DFT results

Q: What does HSE06 (partly with r²SCAN force constants) + T-matrix and Boltzmann transport give for the point defect Rh_C in 4H-silicon carbide (4H polytype, C k site, charge state -1, Rh relaxed off-site, free-carrier scattering neglected, defect concentration 1×10²⁰ cm⁻³, directionally averaged) (remark: the same calculation in r2SCAN missed its lab check on dopants that give free carriers; the defect's scattering is probably a little low; from a small supercell, whose images affect the defect strongly)?
A: The lattice thermal conductivity κL at 300 K including only the force-constant perturbation of the defect is 258 W/mK.